Computed values

## atomic Al(ads) on the Al/Ru-terminated (112) plane of Os₂Al₃-type Ru₂Al₃, ideal surface with the energetically preferred termination
PBEsol results
remark: the same calculation in r2SCAN missed its lab check on pure metals' adatoms; a lower path may exist; this ideal face wouldn't be stable in equilibrium; uses lower magnetic states in which it wasn't relaxed
migration energy barrier transverse to [1̄10]: 1.60 eV

## the Al adatom on Al-terminated A15 Mo3Al(210), ideal cut, lowest-energy termination
RPBE results
remark: the same calculation in r2SCAN missed its lab check on pure metals' adatoms; may include the magnetism of the slab's underside; this ideal face wouldn't be stable in equilibrium
migration energy barrier in the [001] direction: 1.39 eV
migration energy barrier transverse to [001]: 2.18 eV

## silicon vacancy defect on the (100)-oriented surface of FeB-type HfSi terminated by Si atoms, ideal surface with the energetically preferred termination
PBEsol results
remark: the same calculation in r2SCAN missed its lab check on pure metals' adatoms; its lowest form is 2 × Si vacancy plus Si adatom; this ideal face wouldn't be stable in equilibrium
migration energy barrier in the [010] direction: 1.61 eV
migration barrier along [010] relative to the lowest metastable state on the path: 1.50 eV
migration energy barrier transverse to [010]: 1.21 eV
energy difference ΔE (saddle point minus unreconstructed defect) for the path across [010]: 1.10 eV

## diffusion of the Si self-interstitial along the (114)[1-10] symmetric tilt grain boundary in C11b WSi2
r2SCAN results
remark: not checked against measurements
energy barrier to migration along [11̄0]: 0.29 eV

## hexagonal C₂SiTi₃ [P6₃/mmc, #194], interstitial Al (Alᵢ) diffusion
RPBE on r²SCAN geometries results
remark: not checked against measurements; a lower, disordered structure isn't counted
migration energy in the (001) plane: 0.10 eV
upper bound on the migration barrier for three-dimensional diffusion: 7.52 eV
dissolution energy of Al at the rate-limiting saddle point (reference: bulk aluminum): 1.57 eV

## the Ca adatom on Al-terminated I4/mmm Al4Ca(112), ideal cut, lowest-energy termination
PBEsol results
remark: the same calculation in r2SCAN missed its lab check on pure metals' adatoms
migration energy barrier in the [1̄10] direction: 0.66 eV
activation energy for diffusion along [1̄10] (formation + migration), stoichiometric crystal at 300 °C: 1.81 eV
migration energy barrier transverse to [1̄10]: 1.22 eV
activation energy for diffusion perpendicular to [1̄10] (formation + migration), stoichiometric crystal at 300 °C: 2.38 eV

## cubic In₂O₃, diffusion of the Y_In-V_In complex, path: the lowest for long-range travel, charge -3
r2SCAN results
remark: not checked against measurements
activation energy for migration: 2.36 eV

## β-CSi, diffusion of the N_C-V_C complex, path: the lowest for long-range travel, charge +1
HSE06 results
remark: not checked against measurements
activation energy for migration: 4.06 eV

## the Zr vacancy on Si/Zr-terminated CrB-type ZrSi(111), ideal cut, lowest-energy termination
PBEsol results
remark: the same calculation in r2SCAN missed its lab check on pure metals' adatoms; the path runs obliquely to this direction
migration energy barrier in the [11̄0] direction: 2.72 eV
activation energy for diffusion along [11̄0] (formation + migration), stoichiometric crystal at 300 °C: 3.99 eV
migration energy barrier transverse to [11̄0]: 2.72 eV
activation energy for diffusion perpendicular to [11̄0] (formation + migration), stoichiometric crystal at 300 °C: 3.99 eV

## Si surface vacancy on CrB-structured ScSi(001) with mixed Sc–Si termination, unreconstructed
r2SCAN results
remark: this method missed its lab check on pure metals' adatoms; may include the magnetism of the slab's underside; uses lower magnetic states in which it wasn't relaxed
migration energy barrier in the [100] direction: 1.47 eV
activation energy for diffusion along [100] (formation + migration), stoichiometric crystal at 300 °C: 2.23 eV
migration energy barrier transverse to [100]: 2.16 eV
activation energy for diffusion perpendicular to [100] (formation + migration), stoichiometric crystal at 300 °C: 2.93 eV

## diffusion of the Al vacancy along the coincidence interface of IrAl(110) with Ta-terminated WC-type TaN(0001), matched at 9:16 surface cells, rotated by 5.9°, TaN strained by -0.4% and -4.2%
RPBE results
remark: the same calculation in r2SCAN missed its lab check; an idealized interface
energy barrier to migration along [001]: 1.73 eV
energy barrier to migration along [11̄0]: 1.73 eV
migration barrier along the easiest direction, referenced to bulk: -0.49 eV
migration barrier in the easiest direction minus the bulk's, plus the segregation energy: 0.34 eV

## single silicon atom adsorbed on the Si-terminated (011) facet of TiSi₂ in the C54 structure, top atoms shifted to the lowest form found in the cut's own cell, with a the shortest axis and c the longest
PBEsol results
remark: the same calculation in r2SCAN missed its lab check on pure metals' adatoms; its lowest form is Si vacancy plus 2 × Si adatom; a lower path may exist; this form of the face wouldn't be stable in equilibrium
migration energy barrier in the [1̄00] direction: 0.91 eV
migration barrier along [1̄00] relative to the lowest metastable state on the path: 0.81 eV
migration energy barrier transverse to [1̄00]: 1.10 eV
energy barrier for migration transverse to [1̄00] from the lowest metastable minimum on the path: 1.00 eV

## Y adatom on Al/Y-terminated D019 Al3Y(0001), unreconstructed
PBEsol results
remark: the same calculation in r2SCAN missed its lab check on pure metals' adatoms; this ideal face wouldn't be stable in equilibrium
hopping barrier: 1.66 eV
E_a of diffusion, formation energy included, stoichiometric crystal at 300 °C: 2.17 eV
migration barrier counted from the lowest metastable state on its path: 0.84 eV

## the Zr adatom on Si-terminated C49 ZrSi2(021), top atoms shifted to the lowest form found in the cut's own cell
PBEsol results
remark: the same calculation in r2SCAN missed its lab check on pure metals' adatoms; uses lower magnetic states in which it wasn't relaxed
migration energy barrier in the [100] direction: 1.08 eV
activation energy for diffusion along [100] (formation + migration), stoichiometric crystal at 300 °C: 3.02 eV

## orthorhombic MoN [Pnma, #62], vacancy-mediated Mo self-diffusion, self-diffusion, lattice parameters b < c < a
RPBE on r²SCAN geometries results
remark: not checked against measurements; the perfect host can distort, which makes this less sure; a lower path may be missing; activation energies built on it missed their lab check
migration barrier in all three dimensions: 2.67 eV

## Sc vacancy on Al-terminated L12 Al3Sc(210), ideal surface with the energetically preferred termination
PBEsol results
remark: the same calculation in r2SCAN missed its lab check on pure metals' adatoms; its lowest form is Al vacancy plus Sc vacancy plus Al adatom; a lower form of the defect may exist; this ideal face wouldn't be stable in equilibrium
migration energy barrier in the [001] direction: 2.61 eV
activation energy for diffusion along [001] (formation + migration), stoichiometric crystal at 300 °C: 3.25 eV
migration barrier along [001] relative to the lowest metastable state on the path: 1.88 eV